Calculated properties

ordered Ta0.5Nb0.5Al3 (P4/mmm), same cell size and shape as TaNbW6 by MS2 => electronic DOS in a window of about ±0.2 eV centered on the Fermi energy 1.012 states/eV per atom